DFT results

Formula; Symmetry; Case; Functional; Remark; Energy of substitution [eV]
InGaZnO4; R3m; Al substituting for Zn, 1 in 7; DFT-r2SCAN; -; -2.96
Ba2ZrTiO6; Fm-3m; Sb substituting for Zr, 1 in 4; DFT-PBE; doubtful; 6.97
In5AlSb6; No. 1; Si_{In} defect (site 1 of 5), 1 in 10; LAK; doubtful: it includes the strain energy of another functional's geometry; 1.83
anti-NiAs-type NbN; -; O_{N} defect, 1 in 18; DFT-PBE; -; -0.79
In3GaTeSe3; No. 156; Sb_{Se} defect (site 1 of 3), 1 in 12; PBE+D3(BJ); doubtful; 1.32
ordered In0.5Ga0.5N; No. 8; Ge_{Ga} defect (site 1 of 3), 1 in 9; DFT-PBE; -; 0.94
Ga2AlPAs2; No. 156; Se_{As} defect (next to 4 Ga), 1 in 8; DFT-PBE; doubtful; 0.30
TaRu2Al; No. 123; Ir_{Ru} defect, 1 in 16; PET-MAD-S 1.6 (machine-learned potential); -; -0.27